When KCrUO6(NO3) in P21/c is calculated with DFT (r2SCAN), the ΔE_hull is 0.0 meV per atom, the E_coh is 5.05 eV per atom, the crystallographic density Dx is 3.82 g/cc and the ΔHf (incl. SOC) is -1.972 eV per atom.